First-principles data

NiPt, (001) surface slab, ~8 Å thick, outermost Ni replaced by Ru / DFT-PBEsol (remark: doubtful) / density of states within about 0.2 eV of the Fermi level: 1.821 states/eV per atom